Simulation summary

r²SCAN+D3(BJ) gives As5 Sb1 Sr2 [Cm] a formation energy per atom of -0.68 eV/atom.